{"formula": "Ti2AgZn(110)", "sg": "P4/mmm", "case": "slab thickness = 8.0 Å", "xc": "DFT (PBEsol)", "surface energy [J/m²]": 1.74}
{"formula": "IrPtGeSi(010)", "sg": "P2_1/m", "case": "slab thickness = 5.5 Å", "xc": "PET-OMat-S (machine-learned potential)", "surface energy [J/m²]": 1.49}
{"formula": "NbW2Mo(010)", "sg": "Imm2", "case": "slab thickness = 6.8 Å", "xc": "PET-OMAD-S (machine-learned potential)", "surface energy [J/m²]": 3.13}
{"formula": "PdNi5(001)", "sg": "P2/m", "case": "slab thickness = 18.3 Å", "xc": "r2SCAN meta-GGA", "remark": "doubtful: it includes the strain energy of another functional's geometry", "surface energy [J/m²]": 2.20}
{"formula": "CoNiAs2(001)", "sg": "Pnnm", "case": "slab thickness = 3.6 Å", "xc": "DFT (PBE)", "surface energy [J/m²]": 0.57}
{"formula": "zinc-blende BP", "sg": "F-43m", "case": "(110) surface, 4.8 Å film", "xc": "DFT (PBEsol)", "surface energy [J/m²]": 2.22}
{"formula": "TaNb3(110)", "sg": "Fm-3m", "case": "slab thickness = 9.3 Å", "xc": "DFT (PBEsol)", "surface energy [J/m²]": 2.37}
{"formula": "Ir2Pd2GeSi(11-20)", "sg": "P3m1", "case": "slab thickness = 8.2 Å", "xc": "DFT (PBE)", "surface energy [J/m²]": 1.44}